First-principles data

| Crystal | Symmetry | System | Functional | Film thickness t between the outermost non-hydrogen atom centers [angstrom] | Smallest separation between two non-hydrogen atoms [angstrom] |
|---|---|---|---|---|---|
| SnGe3 | R3m | (11-20) surface, 6.3 Å film, hydrogen-capped | r²SCAN | 4.285 | 2.442 |
| hexagonal-diamond germanium (11-20) | - | slab thickness 8.0 Å, H-passivated | GGA-PBEsol | 5.922 | 2.437 |